DFT results

compound; case; theory; result
gaseous ZrF4(NHMe2)⁺; doublet, in loosely held pieces, cation of: (dimethylamine)tetrafluorozirconium; ωB97X-D3(BJ); "minimum internuclear distance r_min(Zr–F) 1.882 Å; interatomic distance d(Zr-N) 4.706 Å"
gaseous ZrF4(PH3)⁻; doublet, anion of: tetrafluoro(phosphine)zirconium; ωB97X-D3(BJ); "shortest Zr–F bond length (central atom to ligand) 1.982 Å; longest Zr–F distance from the central atom to a ligand 1.992 Å; interatomic distance d(Zr-P) 2.694 Å; narrowest F–Zr–F angle 93 deg; maximum F-Zr-F angle 156 deg; F-Zr-P bond angle (min.) 81 deg"